Calculated properties

Formula & Symmetry & System & Method & Remark & Result \\
\hline
Pt4Zn3Ga & I4/mmm & (100) surface, 10.0 Å film & BEEF-vdW & - & DOS within ~0.2 eV of E$_{F}$ 0.387 states/eV per atom \\
Ta$_{2}$CrSe$_{6}$ & #12 & - & DFT-LDA & - & DOS within ~0.2 eV of E$_{F}$ 0.377 states/eV per atom; spin polarization near the Fermi level -38.11 %; largest atomic spin magnetic moment 2.703 μB \\
ordered Hf$_{0.25}$Zr$_{0.25}$Ti$_{0.5}$N & #99 & (110) slab, film thickness 6.6 Å & MS-B86bl & - & DOS within ~0.2 eV of E$_{F}$ 0.341 states/eV per atom \\
SrCa2Zn2Ga2 & R-3m & (11-20) surface, 11.2 Å film & DFT (PBEsol) & - & DOS within ~0.2 eV of E$_{F}$ 0.567 states/eV per atom \\
HfCu$_{2}$ & #191 & (10$\bar{1}$1) slab, film thickness 20.1 Å & HLE17 & - & DOS within ~0.2 eV of E$_{F}$ 0.626 states/eV per atom \\
NiSnBi & #166 & (11$\bar{2}$0) slab, film thickness 8.5 Å & BEEF-vdW & doubtful & DOS within ~0.2 eV of E$_{F}$ 0.494 states/eV per atom \\
Y$_{4}$SnTe$_{4}$ & #12 & - & r2SCAN+SOC & - & DOS within ~0.2 eV of E$_{F}$ 0.079 states/eV per atom \\
MnCoPtGa & #216 & (110) slab, film thickness 4.2 Å & HSEsol & - & DOS within ~0.2 eV of E$_{F}$ 0.330 states/eV per atom; spin polarization near the Fermi level -26.09 %; largest atomic spin magnetic moment 4.246 μB \\
Ba8CuGa2 & C2/m & (110) surface, 10.8 Å film & hybrid DFT (HSE06) & - & DOS within ~0.2 eV of E$_{F}$ 1.016 states/eV per atom \\
Hf2Co2Au & P4/mbm & (101) surface, 10.2 Å film & hybrid DFT (HSE06) & - & DOS within ~0.2 eV of E$_{F}$ 0.545 states/eV per atom \\
Cr$_{4}$Al & #87 & (110) slab, film thickness 18.1 Å & HSE03 & - & DOS within ~0.2 eV of E$_{F}$ 0.442 states/eV per atom \\
CoWP$_{2}$ & #194 & - & HSEsol & doubtful & DOS within ~0.2 eV of E$_{F}$ 0.337 states/eV per atom \\
CaCo$_{2}$BP & #107 & (100) slab, film thickness 5.4 Å & hybrid DFT (HSE06) & - & DOS within ~0.2 eV of E$_{F}$ 0.371 states/eV per atom \\
Au$_{3}$AgIn$_{5}$ & #119 & (100) slab, film thickness 4.6 Å & DFT (PBEsol) & - & DOS within ~0.2 eV of E$_{F}$ 0.358 states/eV per atom \\
Pd4AuSn & C2/m & - & hybrid DFT (HSE06) & - & DOS within ~0.2 eV of E$_{F}$ 0.293 states/eV per atom \\
Ti$_{2}$Ag & #139 & (101) slab, film thickness 14.1 Å & HISS & - & DOS within ~0.2 eV of E$_{F}$ 0.462 states/eV per atom \\
Hf$_{2}$CrN$_{3}$ & #71 & - & DFT (r2SCAN) & - & DOS within ~0.2 eV of E$_{F}$ 0.247 states/eV per atom; spin polarization near the Fermi level -10.13 %; largest atomic spin magnetic moment 2.696 μB \\
MgPd$_{3}$Cu$_{2}$ & - & (10$\bar{1}$0)-oriented film, ~7 Å thick ({211} of the parent cubic lattice) & DFT-LDA & - & DOS within ~0.2 eV of E$_{F}$ 0.310 states/eV per atom \\
CaRhP & #109 & (110) slab, film thickness 10.2 Å & DFT (PBEsol) & - & DOS within ~0.2 eV of E$_{F}$ 0.436 states/eV per atom \\
W$_{2}$RuNi & #139 & (100) slab, film thickness 7.6 Å & rev-vdW-DF2 & - & DOS within ~0.2 eV of E$_{F}$ 0.853 states/eV per atom \\
ScRuNiSi$_{2}$ & #119 & (100) slab, film thickness 7.7 Å & DFT (r2SCAN) & - & DOS within ~0.2 eV of E$_{F}$ 0.538 states/eV per atom \\
NiZn$_{2}$Al$_{6}$ & #189 & - & DFT (PBEsol) & - & DOS within ~0.2 eV of E$_{F}$ 0.299 states/eV per atom \\
FeCoNi$_{2}$ & #164 & (11$\bar{2}$0) slab, film thickness 7.4 Å & EV93 & - & DOS within ~0.2 eV of E$_{F}$ 1.202 states/eV per atom; spin polarization near the Fermi level -73.23 %; largest atomic spin magnetic moment 3.009 μB \\
La$_{4}$Sc & - & (110)-oriented film, approximately 8 Å thick, {100} in cubic notation, with gadolinium replacing the outermost lanthanum & hybrid DFT (HSE06) & - & DOS within ~0.2 eV of E$_{F}$ 0.922 states/eV per atom; spin polarization near the Fermi level 28.23 %; largest atomic spin magnetic moment 7.659 μB \\
NiCu$_{4}$Al$_{2}$ & #160 & - & DFT-LDA & - & DOS within ~0.2 eV of E$_{F}$ 0.393 states/eV per atom \\
TiPt7 & I4/mmm & (100) surface, 7.8 Å film & DFT-LDA & - & DOS within ~0.2 eV of E$_{F}$ 0.985 states/eV per atom \\
Sr4Mg3Al & P4/mmm & - & r2SCAN+rVV10 & - & DOS within ~0.2 eV of E$_{F}$ 0.746 states/eV per atom \\
MoPd5 & P-62m & (10-10) surface, 4.1 Å film & N12 & - & DOS within ~0.2 eV of E$_{F}$ 1.757 states/eV per atom \\
NaCl-type SnAs & - & (110) slab, film thickness 4.0 Å & DFT (r2SCAN) & - & DOS within ~0.2 eV of E$_{F}$ 0.734 states/eV per atom \\
Ca4Sb2N & - & (100) film, about 10 Å thick (on the ordered crystal's own axes), with Ba for the outermost Ca & DFT (r2SCAN) & - & DOS within ~0.2 eV of E$_{F}$ 0.788 states/eV per atom \\
HfRuNiSi$_{2}$ & #119 & (100) slab, film thickness 7.6 Å & hybrid DFT (HSE06) & - & DOS within ~0.2 eV of E$_{F}$ 0.377 states/eV per atom \\
full-Heusler VCo$_{2}$Ga & - & (110) slab, film thickness 6.0 Å & DFT-LDA & - & DOS within ~0.2 eV of E$_{F}$ 1.010 states/eV per atom \\